Computed values

Ti-Mo compound TiMo2 (space group P6_3/mmc) by DFT-HSE06 → bulk modulus B 215 GPa
SrRuTeO6 (space group P-31c) by MACE-MPA-0+D3(BJ) (machine-learned potential) → bulk modulus B 83 GPa
Ca-Pt-In compound Ca2Pt2In (space group Immm) by DFT-PBEsol → bulk modulus B 84 GPa
Ta2AlC MAX phase by DFT-HSE06 → bulk modulus B 207 GPa; vs expt.: bulk modulus = 251 GPa (MAX phase)
titanium cobalt platinum silicide Ti2CoPtSi2 (space group R3m) by DFT-PBEsol → bulk modulus B 163 GPa
Ru-Cu-Zn compound RuCuZn2 (space group R-3m) by PET-OMAD-S (machine-learned potential) → bulk modulus B 162 GPa
Ag2CoGeSe4 (space group Pmn2_1) by SevenNet-0 (machine-learned potential) (remark: not the ground state) → bulk modulus B 40 GPa
SiBr3At (space group Pmn21) by PET-MAD-S 1.6+D3(BJ) (machine-learned potential) → bulk modulus B 7 GPa
C7H7IO4 (space group P-1) by SevenNet-0+D3(BJ) (machine-learned potential) (remark: doubtful: it relaxed to a cell whose proportions differ from the given one's by over 8%) → bulk modulus B 9 GPa
tantalum gallium carbide Ta5Ga2C3 (space group R-3m) by PET-OMat-S (machine-learned potential) → bulk modulus B 205 GPa
Cr-Co compound CrCo3 (space group Pmmn) by DFT-r2SCAN (remark: doubtful) → bulk modulus B 159 GPa
Ta7Ni (space group Pm-3) by SevenNet-0 (machine-learned potential) → bulk modulus B 204 GPa